DFT results

With DFT-PBEsol, we obtain for the (110) face of monoclinic Ni3FeP2 [#15] (film 13.5 angstroms in thickness) a surface energy σ of 1.6 J m⁻².
Calculations on the (010) face of orthorhombic Pd5PtGeSi2 [#38] (film 5.6 angstroms in thickness) with SevenNet-l3i5 (machine-learned potential) yield a surface energy σ of 1.3 J m⁻².
Calculations on the (110) surface of Rh2NiAl3 [P4/mmm] (6.3 Å film) with DFT (r2SCAN) yield a surface energy σ of 1.9 J m⁻².
Calculations on the (110) face of tetragonal Ru3NbGe2 [#123] (film 8.5 angstroms in thickness) with DFT-PBEsol yield a surface energy σ of 1.8 J m⁻².
Calculations on the (11-20) surface of Mg2Au4AgAl [R-3m] (9.1 Å film) with hybrid DFT (HSE06) (remark: doubtful: it includes the strain energy of another functional's geometry) yield a surface energy σ of 0.9 J m⁻².
Calculations on the (11-20) face of rhombohedral Ga4N3P [#160] (film 5.0 angstroms in thickness) with PET-OMat-S (machine-learned potential) yield a surface energy σ of 1.0 J m⁻².
Calculations on the (100) surface of BaPdAlSi2 [I-4m2] (8.6 Å film) with hybrid DFT (HSE06) (remark: doubtful: it includes the strain energy of another functional's geometry) yield a surface energy σ of 0.9 J m⁻².
Calculations on the (010) face of monoclinic BiSc6Se3 [#11] (film 3.8 angstroms in thickness) with hybrid DFT (HSE06) (remark: doubtful: it includes the strain energy of another functional's geometry) yield a surface energy σ of 0.9 J m⁻².
Calculations on the (110) face of monoclinic Cd2Rb2SSe2 [#12] (film 4.1 angstroms in thickness) with AM05 (remark: doubtful: it includes the strain energy of another functional's geometry) yield a surface energy σ of 0.3 J m⁻².
Calculations on the (101) surface of Fe3Co2Pd [P4/mmm] (10.4 Å film) with r²SCAN+rVV10 yield a surface energy σ of 2.7 J m⁻².
With EAM (force field), we obtain for the (11-20) surface of Ti2Ni3Cu [P-3m1] (8.3 Å film) a surface energy σ of 1.6 J m⁻².
With hybrid DFT (HSE06), we obtain for the (110) surface of Ge4C [C2/m] (7.2 Å film) (remark: doubtful: it includes the strain energy of another functional's geometry) a surface energy σ of 1.0 J m⁻².